hydroxylated monoclinic HfO2(-111), with 2.3 terminal OH and 2.3 bridging OH per nm², Hf atom (in C5H5Hf; bonded to 5 C, and to 3 O of the surface) of the adsorbed product of the step O-H* + (O)2Hf(C5H5)(NMe2)* → (O)3Hf(C5H5)* + HNMe2 (earlier: HfCp(NMe2)3 binds at O-H and loses NMe2 as HNMe2, then the grafted group loses NMe2 as HNMe2 to another O-H), coverage 0.76 per nm²
functional: PBEsol ΔSCF on r²SCAN+rVV10 geometries
remark: its lab check passed, but had no case like this; its calibration, in a metal, may not carry over; the product may have lower forms; less sure for a transition metal in a compound
EB(Hf 4f7/2) (adsorbate-free surface E_vac = 0, calibrated to one experimental line): 20.94 eV